According to r2SCAN meta-GGA, the Si(001)/HfB2 interface has an interfacial energy of 2.40 J m⁻². According to r2SCAN meta-GGA, the β-Ga2O3(100)/TiCu2Al interface has an interfacial energy of -1.36 J m⁻².